First-principles data

Calculations on La on Hf's site next to La on Zr's site in HfZrO4 (Pc) (polar orthorhombic phase, Hf and Zr in alternate (001) planes, charge -1, spin 1/2, about C1 symmetry, nucleus: Hf with 7 O at 1.99 to 2.23 Å, 2.21 Å from the atom with the most spin) with PBEsol on HSE06 geometries (remark: this charge is never the stable one; the defect's images may have set the spin's place; the isotropic part lacks core polarization) yield an isotropic hyperfine coupling constant of ¹⁷⁷Hf of -18.2 MHz and a ¹⁷⁷Hf anisotropic hyperfine parameter b (A∥ = a + 2b) of -0.45 MHz.
With DD-PBE0 on HSE06 geometries, we obtain for Br at the O position in monoclinic HfO2 (P21/c, monoclinic) (charge 0, spin 1/2, on the O site with 3 Hf at a mean 2.08 Å, about C1 symmetry, nucleus: Hf with 7 O at 2.05 to 2.24 Å, 3.47 Å from the atom with the most spin) (remark: hardly checked against measurements for such a metal; the orbital term is left out, and may be large; the isotropic part lacks core polarization) an isotropic hyperfine coupling constant of ¹⁷⁷Hf of 8.83 MHz and a ¹⁷⁷Hf anisotropic hyperfine parameter b (A∥ = a + 2b) of -0.34 MHz.
With DD-PBE0 on HSE06 geometries, we obtain for Al at the Si position next to Ti at the Hf position in hafnon (HfSiO4) (charge 0, spin 1/2, about Cs symmetry, nucleus: Hf with 8 O at 2.10 to 2.41 Å, 2.41 Å from the atom with the most spin) (remark: the isotropic part lacks core polarization) an isotropic hyperfine coupling constant of ¹⁷⁷Hf of -8.36 MHz and a ¹⁷⁷Hf anisotropic hyperfine parameter b (A∥ = a + 2b) of -0.45 MHz.
Calculations on Hf at the Y position next to an Y vacancy in cubic Y2O3 (Ia-3, cubic) (charge -1, spin 1/2, on the Y site with 6 O at a mean 2.28 Å and the Y site with 6 O at a mean 2.28 Å, about C1 symmetry, nucleus: Hf with 6 O at 1.98 to 2.27 Å, part of the defect, 5.67 Å from the atom with the most spin) with PBEsol on HSE06 geometries (remark: this charge is never the stable one; the isotropic part lacks core polarization) yield an isotropic hyperfine coupling constant of ¹⁷⁷Hf of -0.09 MHz and a ¹⁷⁷Hf anisotropic hyperfine parameter b (A∥ = a + 2b) of 0.04 MHz.
Calculations on Ca at the Al position next to Hf at the Al position in wurtzite AlN (P63mc, hexagonal) (charge -1, spin 1/2, about C1 symmetry, nucleus: Hf with 5 N at 2.01 to 2.89 Å, part of the defect and with the most spin) with r2SCAN on HSE06 geometries (remark: hardly checked against measurements for such a metal; the orbital term is left out, and may be large; the isotropic part lacks core polarization) yield an isotropic hyperfine coupling constant of ¹⁷⁷Hf of 131 MHz and a ¹⁷⁷Hf anisotropic hyperfine parameter b (A∥ = a + 2b) of 20.2 MHz.
Calculations on Hf on Al's site next to Zr on Al's site in alpha-Al2O3 (R-3c) (charge -1, spin 1/2, about C1 symmetry, nucleus: Hf with 6 O at 2.06 to 2.21 Å, part of the defect, 2.56 Å from the atom with the most spin) with r2SCAN on HSE06 geometries (remark: hardly checked against measurements for such a metal; the orbital term is left out, and may be large; the isotropic part lacks core polarization) yield an isotropic hyperfine coupling constant of ¹⁷⁷Hf of 11.5 MHz and a ¹⁷⁷Hf anisotropic hyperfine parameter b (A∥ = a + 2b) of -6.50 MHz.
With DD-PBE0 on HSE06 geometries, we obtain for As at the Si position next to Hf at the Si position in quartz (SiO2) (P3221, trigonal) (charge 0, spin 1/2, about C1 symmetry, nucleus: Hf with 5 O at 1.91 to 2.84 Å, part of the defect, 3.24 Å from the atom with the most spin) (remark: this charge is never the stable one; the isotropic part lacks core polarization) an isotropic hyperfine coupling constant of ¹⁷⁷Hf of 0.23 MHz and a ¹⁷⁷Hf anisotropic hyperfine parameter b (A∥ = a + 2b) of 0.18 MHz.